Computed values

At the LDA level, a Fe₅Al₂(10-11) slab [R-3m] (10.2 Å thick film) shows a magnetization M of 1.48 μB/atom.
As measured, CuSeO3 (phase not stated) has a band gap of 3.9 eV. At the PBEsol+D3(BJ) level, orthorhombic perovskite copper selenite shows a calculated widest band gap in the vicinity of the Fermi level of 2.464 eV and a calculated E_gap (HOMO-LUMO) of 0.213 eV.
According to PBEsol, the (001) surface of Pd2Ge3 [Pnma] (12.6 Å film) has a WF of 4.57 eV.
At the HSE12s level, a K₃Na₂I₅(010) slab [Immm] (10.3 Å thick film) shows a calculated band gap of 4.80 eV.